Simulation summary

trigonal HfMnBr6 (No. 163) by r2SCAN+U+rVV10 -> single-axis rms displacement u_rms (Mn, 298 K) 0.150 Å, single-axis rms displacement u_rms (Hf, 298 K) 0.130 Å, single-axis rms displacement u_rms (Br, 298 K) 0.150 Å
orthorhombic Pt2PdFeO6 (No. 65) by r2SCAN+U -> single-axis rms displacement u_rms (Fe, 298 K) 0.080 Å, single-axis rms displacement u_rms (Pd, 298 K) 0.056 Å, single-axis rms displacement u_rms (Pt, 298 K) 0.050 Å, single-axis rms displacement u_rms (O, 298 K) 0.068 Å
CsCoF3 (C2/m) by r2SCAN+U -> single-axis rms displacement u_rms (Cs, 298 K) 0.121 Å, single-axis rms displacement u_rms (Co, 298 K) 0.093 Å, single-axis rms displacement u_rms (F, 298 K) 0.120 Å
cubic SnNa8Sb4 (No. 227) by r2SCAN+rVV10 -> single-axis rms displacement u_rms (Na, 298 K) 0.174 Å, single-axis rms displacement u_rms (Sn, 298 K) 0.125 Å, single-axis rms displacement u_rms (Sb, 298 K) 0.129 Å
monoclinic GdO2H2Cl (No. 11) by r2SCAN meta-GGA -> single-axis rms displacement u_rms (Gd, 298 K) 0.083 Å, single-axis rms displacement u_rms (O, 298 K) 0.093 Å, single-axis rms displacement u_rms (H, 298 K) 0.166 Å, single-axis rms displacement u_rms (Cl, 298 K) 0.112 Å
monoclinic BiZnSr2P (No. 11) by r2SCAN+rVV10 -> single-axis rms displacement u_rms (Sr, 298 K) 0.116 Å, single-axis rms displacement u_rms (Zn, 298 K) 0.120 Å, single-axis rms displacement u_rms (Bi, 298 K) 0.112 Å, single-axis rms displacement u_rms (P, 298 K) 0.106 Å
orthorhombic CrOCl (No. 59) by r2SCAN+U+rVV10 -> single-axis rms displacement u_rms (Cr, 298 K) 0.071 Å, single-axis rms displacement u_rms (O, 298 K) 0.077 Å, single-axis rms displacement u_rms (Cl, 298 K) 0.108 Å
Cs3Fe2F9 (P63/mmc) by r2SCAN+U -> single-axis rms displacement u_rms (Cs, 298 K) 0.144 Å, single-axis rms displacement u_rms (Fe, 298 K) 0.119 Å, single-axis rms displacement u_rms (F, 298 K) 0.148 Å
tau-AlMn (No. 123) by r2SCAN meta-GGA -> single-axis rms displacement u_rms (Mn, 298 K) 0.070 Å, single-axis rms displacement u_rms (Al, 298 K) 0.072 Å
orthorhombic ordered Mg0.5Zn0.5S (No. 33) by r2SCAN meta-GGA -> single-axis rms displacement u_rms (Mg, 298 K) 0.109 Å, single-axis rms displacement u_rms (Zn, 298 K) 0.108 Å, single-axis rms displacement u_rms (S, 298 K) 0.099 Å
tetragonal Ca5Ge3 (No. 140) by r2SCAN meta-GGA -> single-axis rms displacement u_rms (Ca, 298 K) 0.113 Å, single-axis rms displacement u_rms (Ge, 298 K) 0.100 Å
cubic Pd3Zr3Sb4 (No. 220) by r2SCAN meta-GGA -> single-axis rms displacement u_rms (Zr, 298 K) 0.084 Å, single-axis rms displacement u_rms (Pd, 298 K) 0.082 Å, single-axis rms displacement u_rms (Sb, 298 K) 0.079 Å